Crystal & Space group & System & Method & Remark & Result \\
\hline
monoclinic HfTiRuPtSb₂ & Cc & +2.4% strain along the [010] axis, no transverse cell relaxation & r²SCAN & doubtful & mean electronic dielectric constant ε$_∞$ 17.13; long-wavelength refractive index n$_∞$ averaged over polarisation directions 4.139 \\
Ba$_3$Sr$_3$AsP$_2$Br$_3$ & Cm & - & GAM & - & mean electronic dielectric constant ε$_∞$ 5.520; long-wavelength refractive index n$_∞$ averaged over polarisation directions 2.349 \\
TeSe$_3$O & P1 & - & AM05 & - & mean electronic dielectric constant ε$_∞$ 6.848; long-wavelength refractive index n$_∞$ averaged over polarisation directions 2.617 \\
Zr$_3$GeO$_8$ & I$\bar{4}$2m & - & r²SCAN & - & mean electronic dielectric constant ε$_∞$ 4.785; long-wavelength refractive index n$_∞$ averaged over polarisation directions 2.187; birefringence (n$_e$ − n$_o$) -0.086 \\